## nickel disilicide (NiSi₂), [112̄]-oriented open step edge on the (111) face, CaF2 structure type, without reconstruction, one-layer-tall step
PBEsol results
remark: not checked against measurements; not resolved from the numerical error
step interaction parameter A (E_int/L = A/w² for step length L and terrace width w): 8 meV Å

## cubic tantalum (Ta) [Im3̄m], [11̄0]-oriented step edge on the (110) face, single-layer height, without reconstruction
RPBE on rescaled PBEsol geometries results
remark: not checked against measurements; not resolved from the numerical error
step interaction parameter A (E_int/L = A/w² for step length L and terrace width w): 42 meV Å